Simulation summary

* freestanding (001)-oriented HfO2 thin film 6 cation layers thick, cut from the ferroelectric orthorhombic Pca2_1 phase, polar c axis, 1 NH3 adsorbed on each surface per 26 Å² cell, surfaces labeled by the as-cut polarization: PBEsol on r²SCAN+rVV10 geometries (remark: not checked against measurements; the film left that phase as it relaxed, and what it became depends on the search; rough, as the bare film leaves this phase) energy change from the bare film (per NH3 taken up, negative if favorable) -1.107 eV
* freestanding (011)-oriented ZrO2 thin film 12 cation layers thick, cut from the ferroelectric orthorhombic Pca2_1 phase, polar axis [001], coverage of 3 H2O per 38 Å² on each face, with 1 H⁺ per 38 Å² shifted from the positive face to the negative face: one-shot HSE06 on r²SCAN+rVV10 orbitals and geometries (remark: not checked against measurements; rough, as the bare film leaves this phase) energy change from the bare film (per cell, taking up H2O, negative if favorable) -5.977 eV
* freestanding (011)-oriented Hf0.5Zr0.5O2 thin film 8 cation layers thick, cut from the ferroelectric orthorhombic Pca2_1 phase, polar axis c, Hf and Zr in alternate planes, with 1 × (O replaced by NH) on each face per 37 Å² cell, faces named by its polarization as cut: PBEsol on r²SCAN+rVV10 geometries (remark: not checked against measurements; the film left that phase as it relaxed, and what it became depends on the search; rough, as the bare film leaves this phase) energy change from the bare film (per O replaced by NH, taking up NH3 and giving off H2O, negative if favorable) 1.119 eV